cubic AgCr4Se8Sn [F-43m, #216] by r²SCAN => rms displacement along one axis at 298 K (Ag) 0.123 Å, rms displacement along one axis at 298 K (Cr) 0.094 Å, rms displacement along one axis at 298 K (Sn) 0.099 Å, rms displacement along one axis at 298 K (Se) 0.098 Å
hexagonal Eu2PdSi3 [P6/mmm, #191] by r²SCAN => rms displacement along one axis at 298 K (Eu) 0.085 Å, rms displacement along one axis at 298 K (Pd) 0.083 Å, rms displacement along one axis at 298 K (Si) 0.085 Å
monoclinic GeS2Sr2Te2 [P21/m, #11] by r2SCAN+rVV10 => rms displacement along one axis at 298 K (Sr) 0.121 Å, rms displacement along one axis at 298 K (Ge) 0.101 Å, rms displacement along one axis at 298 K (Te) 0.136 Å, rms displacement along one axis at 298 K (S) 0.110 Å
hexagonal In2P2Sr [P63/mmc, #194] by r2SCAN+rVV10 => rms displacement along one axis at 298 K (Sr) 0.094 Å, rms displacement along one axis at 298 K (In) 0.095 Å, rms displacement along one axis at 298 K (P) 0.088 Å